First-principles data

The nearest metal to an H on metal at an O vacancy holding one H (charge -1; with two electrons trapped on metals) in amorphous In-Ga oxide (In:Ga = 1:1) was studied in LAK ΔSCF on r2SCAN geometries (remark: not checked against measurements; a learned potential made the glass; without the cell's charged background, about 0.2 eV higher per unit of positive charge; most sites may ionize in a larger cell; some sites aren't minima in HSE06; most sites are probably less stable than at charge +1), where its core-level In 3d binding-energy shift (relative to its element's mean in the defect-free film, mean over 12 sites where that is In) equals -0.23 eV, its core-level In 3d binding-energy shift (relative to its element's mean in the defect-free film, lowest of 12 sites where that is In) equals -0.75 eV, its core-level In 3d binding-energy shift (relative to its element's mean in the defect-free film, highest of 12 sites where that is In) equals 0.00 eV, its core-level In 3d binding-energy shift (relative to its element's mean in the defect-free film, mean over the 9 sites where it's bonded to 4 O and 1 H) equals -0.21 eV and its core-level In 3d binding-energy shift (relative to its element's mean in the defect-free film, mean over the 3 sites where it's bonded to 5 O and 1 H) equals -0.30 eV. Within LAK ΔSCF on r2SCAN geometries, an In atom (neighbours O at 2.12, 2.13, 2.19, 2.28 and 2.35 Å; H at 1.90 Å; nearest metal In at 3.30 Å; 1.9 Å from the defect) at an O vacancy with one H 2.1 Å away (charge -1; as H on metal; the missing O was bonded to 3 In and 1 Zn; the metals nearest to the vacant site are In at 1.6 Å, In at 1.8 Å, Zn at 2.4 Å, In at 2.8 Å and In at 3.5 Å) in amorphous InGaZnO_x (In/Ga/Zn molar ratio 10/1/1) (remark: not checked against measurements; a learned potential made the glass; it may ionize in a larger cell; metals trap two of the electrons, and in HSE06 such forms are almost never as stable as charge +1; without the cell's charged background, about 0.2 eV higher per unit of positive charge) is found to have a core-level In 3d binding-energy shift (relative to its element's mean in the defect-free film) of -0.40 eV. Within r2SCAN ΔSCF, an In atom (with a share of the trapped electrons; neighbours O at 2.07, 2.10, 2.11 and 2.54 Å; nearest metal Ga at 2.67 Å; 1.87 Å from the defect) at an O vacancy holding one H (charge -1; as H on metal; the missing O was bonded to 3 In and 1 Ga; nearest metals Ga at 1.7 Å, In at 1.9 Å, In at 2.4 Å, In at 2.5 Å and In at 3.6 Å) in amorphous In-Ga oxide (In:Ga = 3:1) (remark: not checked against measurements; a learned potential made the glass; it may ionize in a larger cell; metals trap two of the electrons, and in HSE06 such forms are almost never as stable as charge +1; without the cell's charged background, about 0.2 eV higher per unit of positive charge) is found to have a core-level In 3d binding-energy shift (relative to its element's mean in the defect-free film) of -0.42 eV. Within LAK ΔSCF on r2SCAN geometries, an In atom (with a share of the trapped electrons; neighbours O at 2.16, 2.18, 2.25, 2.39 and 2.46 Å; nearest metal In at 2.81 Å; 3.01 Å from the defect) at interstitial H (charge -1; as a hydroxyl; nearest metals Ga at 2.4 Å, In at 2.5 Å, In at 2.6 Å, In at 2.6 Å and In at 2.9 Å) in amorphous In-Ga oxide (In:Ga = 2:1) (remark: not checked against measurements; a learned potential made the glass; it may ionize in a larger cell; metals trap two of the electrons, and in HSE06 such forms are almost never as stable as charge +1; without the cell's charged background, about 0.2 eV higher per unit of positive charge) is found to have a core-level In 3d binding-energy shift (relative to its element's mean in the defect-free film) of -0.37 eV.